Simulation summary

- Rb$_{2}$Au$_{2}$I$_{3}$Cl$_{3}$ (space group P1, No. 1): PBEsol formation enthalpy -0.95 eV per atom
- Bi4O4I3Br (space group Pm): PBEsol formation enthalpy -1.05 eV per atom
- Li$_{2}$Pd$_{7}$Pt$_{5}$Cd$_{2}$ (space group I-42m, No. 121): PBE (remark: doubtful: it includes the strain energy of another functional's geometry) formation enthalpy -0.26 eV per atom
- BiAsO4 (space group I41/a): SevenNet-0 (machine-learned potential) formation enthalpy -1.34 eV per atom [experimental value: BiAsO4 (phase not stated): formation enthalpy = -795.21 kJ/mol (298.15 K)]
- Ni$_{2}$GeSi (space group P2$_{1}$/m, No. 11): LDA (remark: doubtful: it includes the strain energy of another functional's geometry) formation enthalpy -0.47 eV per atom
- MoN (space group P63/mmc): PBE (remark: doubtful: it includes the strain energy of another functional's geometry) formation enthalpy -0.44 eV per atom [experimental value: MoN (phase not stated): formation enthalpy = -17 kcal/mol, or -0.369 eV/atom]
- MgAl$_{2}$H$_{8}$ (space group P-3m1, No. 164), two-dimensional crystal, 1 layer: SCAN (remark: doubtful: it includes the strain energy of another functional's geometry) formation enthalpy -0.06 eV per atom
- Ge$_{5}$C$_{7}$ (space group Cm, No. 8): PET-MAD-S 1.6 (machine-learned potential) formation enthalpy 0.81 eV per atom
- CuAu-type NiPt: PBEsol formation enthalpy -0.09 eV per atom [experimental value: Pt0.5Ni0.5 (alloy, Fm-3m): formation enthalpy = -9.264 kJ/mol, or -0.09601 eV/atom (298 K, solid solution, from solid Pt and Ni)]
- 1T-RhTe2 (space group P-3m1): PET-OMat-S (machine-learned potential) formation enthalpy -0.40 eV per atom
- YScN2 (space group P4/mmm): PBE formation enthalpy -1.74 eV per atom
- NaLi$_{3}$Ga$_{4}$S$_{8}$ (space group P-4, No. 81): PBEsol formation enthalpy -1.00 eV per atom
- Cs$_{2}$PbGeI$_{4}$Br$_{2}$ (space group I4/mmm, No. 139): PET-OMat-S (machine-learned potential) formation enthalpy -1.14 eV per atom
- HfZrTiSiO$_{8}$ (space group P2, No. 3): LDA (remark: doubtful: it includes the strain energy of another functional's geometry) formation enthalpy -3.42 eV per atom
- Na$_{2}$SeO (space group P4/mmm, No. 123): MACE-MPA-0 (machine-learned potential) formation enthalpy -0.89 eV per atom
- InGa2Te3, sheet: PET-OMat-S+D3(BJ) (machine-learned potential) formation enthalpy -0.23 eV per atom
- In$_{2}$Sc$_{3}$AlN$_{6}$ (space group Cm, No. 8): PBE formation enthalpy -1.01 eV per atom
- BiGaO$_{3}$ (space group C2/m, No. 12): PBE formation enthalpy -1.33 eV per atom
- Hf$_{2}$TiVSi$_{8}$ (space group Cm, No. 8): PBE (remark: doubtful: it includes the strain energy of another functional's geometry) formation enthalpy -0.47 eV per atom
- FeB-type TiSi: rev-vdW-DF2 (remark: doubtful: it includes the strain energy of another functional's geometry) formation enthalpy -0.75 eV per atom [experimental value: formation enthalpy = -0.85 eV/atom (298 K)]
- Zr$_{4}$Se$_{4}$Te$_{3}$S, two-dimensional crystal: PBE formation enthalpy -1.24 eV per atom
- KRb3Cd4Cl12 (space group Im-3m): MACE-MPA-0 (machine-learned potential) formation enthalpy -1.55 eV per atom
- BiSbSeTe$_{2}$ (space group R3m, No. 160), two-dimensional crystal, 1 layer: r²SCAN+D3(BJ) (remark: doubtful: it includes the strain energy of another functional's geometry) formation enthalpy -0.17 eV per atom
- CoMnN$_{2}$ (space group R3m, No. 160): SevenNet-l3i5 (machine-learned potential) formation enthalpy -0.22 eV per atom
- TiVSiGe (space group Pmm2): PBEsol (remark: doubtful: it includes the strain energy of another functional's geometry) formation enthalpy -0.42 eV per atom
- Sc$_{2}$O$_{3}$ (space group Pbcn, No. 60): PBE formation enthalpy -3.48 eV per atom [experimental value: Sc2O3 (C-type, Ia-3): formation enthalpy = -1906 kJ/mol]
- Hg8SeS3Te4 (space group P3m1): PET-OMat-S (machine-learned potential) formation enthalpy -0.12 eV per atom
- CoNiSi4 (space group C2/m): r2SCAN (remark: doubtful: it includes the strain energy of another functional's geometry) formation enthalpy -0.43 eV per atom
- PtNiGeSi (space group Pmm2, No. 25): PBE (remark: doubtful: it includes the strain energy of another functional's geometry) formation enthalpy -0.33 eV per atom
- Al6GaBP8 (space group F-43m): PBEsol formation enthalpy -0.44 eV per atom
- WMoSSe$_{3}$ (space group Pmn2$_{1}$, No. 31): PET-OMAD-S+D3(BJ) (machine-learned potential) formation enthalpy -0.73 eV per atom
- Ga$_{2}$Al$_{2}$PAs$_{3}$ (space group R3m, No. 160): r²SCAN+rVV10 (remark: doubtful: it includes the strain energy of another functional's geometry) formation enthalpy -0.53 eV per atom